Calculated properties

Q: What does transition-state theory on r²SCAN+rVV10 give for the reaction C3H10NSi* + H2 → C3H11NSi + H* at a full inhibitor layer of hexamethyldisilazane (bound by SiMe3(NHSiMe3) → SiC3H10N* + SiC3H9*; 1.3 per nm²) on clean Mo(110) (1.54 nm² surface unit cell, gas-phase pressure of 10 Pa) (remark: this method missed its lab check on layers' densities and losses)?
A: The Arrhenius activation energy for desorption of the gaseous product at 250 °C is 1.18 eV, the log10 A (s⁻¹) for desorption of the gaseous product at 250 °C is 18.0 and the base-10 logarithm of the product desorption rate constant in s⁻¹ at 250 °C is 6.7.

Q: What does RPBE ΔSCF on r²SCAN+rVV10 geometries give for an F atom (bonded to Al and Ru of the surface) of reacted CF (split into C (on Al and Ru) and F (on Al and Ru)) on bare RuAl(110) (coverage 1.00 per nm²) (remark: not checked against measurements; other products may be lower)?
A: The F 1s core-level shift (CLS) from F bound to H in gas-phase HF after conversion to the vacuum scale by adding the adsorbate-free surface's work function is -5.57 eV.

Task: estimate the DFT-HSE06 result for a vacancy of W in free-standing monolayer WSe2 (2H) under 2% biaxial compression (remark: a charge is only barely stable).
Answer: highest stable charge state 1 e and lowest accessible stable charge state q -2 e

Task: estimate the RPBE ΔSCF on r²SCAN+rVV10 geometries result for an I atom (bonded to 3 Ru of the surface; one of 3 alike) of reacted TiI4 (split into ITi (on O and Ru) and 3 × I (on Ru)) on Ru(0001)-(2×2) with 0.25 ML of O in hcp sites (adsorbate coverage of 0.99 per nm²) (remark: its lab check passed, but had no case like this; other products may be lower).
Answer: I 3d5/2 core-level binding energy relative to E$_F$ (calibrated against one experimental peak) 619.76 eV